Formula	Case	Theory	Remark	Final-state energy with products adsorbed, relative to reactants at infinite separation [eV]	ΔE_rxn (separated reactants → separated products) [eV]	Desorption energy E_des of the gas-phase product [eV]
SiOCH model surface of methylated a-SiO₂ (2.8 Si-CH₃/nm², 1.4 OH/nm²)	reaction OH* + OctSH → C8H17S* + H2O (OctSH = 1-octanethiol), 2.90 nm² of surface per supercell	optB88-vdW//r2SCAN+rVV10	not checked against measurements; one patch of a glass that a learned potential made; the slab may have a lower form	-0.34	-0.17	0.17